{"compound": "K2PuTa2O7", "space_group": "I4/mmm", "method": "r2SCAN+U", "mean atomic volume [Å³/atom]": 14.4}
{"compound": "C12H9ClN2O4", "space_group": "P-1, no. 2", "method": "r2SCAN+rVV10", "mean atomic volume [Å³/atom]": 9.9}